## Ba-Pt compound Ba₂Pt (R3̄m, rhombohedral), (112̄0) surface, 6.8-Å-thick slab
HSE results
work function: 2.32 eV

## Co₂BiO₆ (cobalt bismuth oxide) (P3̄1m, trigonal), (112̄0) surface, 4.9-Å-thick slab
GGA-PBEsol results
density of states within about 0.2 eV of the Fermi level: 0.643 states/eV per atom
spin polarisation near the Fermi level: -56.45 %
largest spin moment on one atom: 0.940 μB

## Nb-W compound NbW (P4/nmm, tetragonal)
PET-OMat-S (machine-learned potential) results
volume: 17.1 Å³ per atom

## Ca2MgO3 (Immm), (001) surface, 14.6 Å film
rMS-RPBEl results
remark: doubtful: it includes the strain energy of another functional's geometry
surface energy: 1.32 J/m²

## Cr₂MnZnF₈ (chromium manganese zinc fluoride) (C2/m, monoclinic)
r²SCAN results
remark: not the ground state
volume: 12.6 Å³ per atom

## Mg-La-In compound Mg₂La₃In (C2/m, monoclinic), mercury substitutional on indium (HgIn), on 1 of 4 sublattice sites
r²SCAN results
lattice constant a: 5.580 Å
lattice constant b: 16.82 Å
lattice constant c: 3.988 Å
mean distance from the doped site to its 8 nearest neighbours: 3.387 Å
change in volume per atom: -0.526 %

## BaSn₅Te₆ (barium tin telluride) (C2/m, monoclinic), (010) surface, 20.4-Å-thick slab
r²SCAN results
ionization energy: 4.93 eV

## Sr-Zn-Ga compound SrZnGa (Imm2, orthorhombic), (100) surface, 9.2-Å-thick slab
GGA-PBEsol results
density of states within about 0.2 eV of the Fermi level: 0.556 states/eV per atom